Simulation summary

At the r2SCAN meta-GGA level, an In dangling bond (backed by two As and two O) with added OH near the interface of Al2O3 on In-terminated InAs(001) (1.0 Å beneath interface 1 in InAs, upper cation-terminated (001) InAs–Al2O3 interface) (remark: one site in one model; shallow levels aren't counted; a lower structure may be missing; the passivant also bonds to other atoms) shows a lowest-energy charge state over the entire InAs bandgap of 0.00 e.